{"formula": "In6GaN7", "sg": "R3", "case": "-2.4% uniaxial strain along [1-100]", "xc": "PBEsol", "cell volume per atom [Å³ per atom]": 14.7}
{"formula": "orthorhombic AlIn2N2P", "sg": "Imm2", "xc": "MS2", "remark": "doubtful: it includes the strain energy of another functional's geometry", "enthalpy of formation [eV/atom]": -0.34}
{"formula": "cubic SiCl4", "sg": "I-43m", "xc": "LDA", "average electron effective mass [mₑ]": 0.65}
{"formula": "cubic Ba2ScBiO6", "sg": "Fm-3m", "xc": "RPA@r²SCAN", "enthalpy of formation [eV/atom]": -2.70}
{"formula": "cubic ZrCu3S4", "sg": "P-43m", "case": "-1.5% biaxial strain in the (001) plane", "xc": "rev-vdW-DF2", "N(E) within ~0.2 eV of E_F [states/eV per atom]": 1.000}
{"formula": "triclinic In4Hf2GeO12", "sg": "P1", "case": "on the lattice of In4Hf2SnO12", "xc": "r2SCAN", "remark": "doubtful", "directionally averaged hole effective mass (harmonic mean) [mₑ]": 5.383}
{"formula": "BaCaAl4Se4Te4", "sg": "C222", "case": "+0.75% uniaxial strain along [010]", "xc": "r2SCAN", "cell volume per atom [Å³ per atom]": 31.2}
{"formula": "orthorhombic Li2MgI4", "sg": "Cmmm", "xc": "r2SCAN", "cell volume per atom [Å³ per atom]": 30.8}